Calculated properties

| formula | symmetry | case | method | result | measured |
|---|---|---|---|---|---|
| Bi2Mo2O9 | Pbcn | - | r2SCANh | total magnetic moment per atom 0.00 μ_B/atom | - |
| Fe2Co5 | C2/m | - | r2SCAN | mass density 8.59 g/cm³; formation energy with respect to competing phases 11 meV/atom; cohesive energy 4.82 eV/atom; N(E_F) 0.70 per eV per atom | - |
| La3Rh4P4 | Immm | (001) surface | r2SCAN | γ_surf 1.23 J/m^2 | - |
| dugganite-type Pb3Zn3V2TeO14 | - | - | HSE06 | theoretical energy gap 4.42 eV | band gap 3.68 eV (trigonal) |
| Sr2La2O5 | Cmcm | - | PBEsol | heat of formation -3.12 eV/atom | - |
| Mg2In2Te5 | P-3m1 | - | DD-r2SCANH with spin-orbit coupling | theoretical energy gap 1.18 eV | - |
| Ti2Ge3Si | C2221 | (111) surface | r2SCAN | γ_surf 1.45 J/m^2 | - |
| CdAs2 | I4122 | - | r2SCAN+rVV10 | mass density 5.84 g/cm³; formation energy with respect to competing phases -26 meV/atom; cohesive energy 2.61 eV/atom | density 5.88 g/cm³ (tetragonal) |
| Ag2CdSnTe4 | I-42m | - | HSE06 | total magnetic moment per atom 0.00 μ_B/atom | - |
| TiFe6Ga6 | Immm | - | r2SCAN | theoretical energy gap 0.00 eV | - |
| Al2O3 | Pna21 | (010) surface | r2SCAN | γ_surf 1.92 J/m^2 | Al2O3 (phase not stated): mean surface energy 0.905 J/m² (polycrystal) |
| Dy2VO5 | P21/c | - | r2SCAN+U | lowest optical phonon frequency ω_opt(Γ) 63 cm-1 | - |
| Ca8PbBi5 | I-4 | - | r2SCAN+rVV10 | theoretical smallest valence-to-conduction band separation at the same k-point 0.21 eV; theoretical E_g (with SOC) 0.00 eV | - |
| LaCrPO6 | Cc | - | r2SCAN+U | average volume per atom 11.6 Å³/atom | - |
| pyrochlore Y2Ge2O7 | - | - | strained cells' levels (r2SCAN, without spin-orbit coupling) | deformation potential Ξ of the conduction band 11.7 eV | - |
| tetragonal double perovskite Ba2YTaO6(121) surface | - | - | r2SCAN | γ_surf 1.37 J/m^2 | - |